[LDA] Ba3SrTa2O9 in P-3m1, -3% biaxial strain in the (0001) plane: direction-averaged hole mass m_h (harmonic mean) = 1.311 m0, E_strained − E_unstrained = 17.16 meV/atom, mean biaxial stress (tension positive) = -6.359 GPa